Simulation summary

amorphous InGaZnO4 of low density (5.24 g/cm³), In atom (with a share of the trapped electrons; neighbours O at 2.27, 2.41 and 2.46 Å; nearest metal Ga at 3.30 Å; 2.51 Å from the defect) at interstitial H (charge -1; as a hydroxyl; nearest metals Zn at 2.5 Å, In at 2.5 Å, In at 2.6 Å, Zn at 2.6 Å and In at 3.6 Å) by HSE06 on r2SCAN geometries (remark: such values missed their lab check, which had only other elements; a learned potential made the glass; metals trap two of the electrons, and in HSE06 such forms are almost never as stable as charge +1; includes a lasting rearrangement of the glass; the sign means little, as η is near 1) -> ¹¹⁵In quadrupolar coupling constant C_Q 213 MHz, asymmetry parameter of the nuclear quadrupole interaction 0.89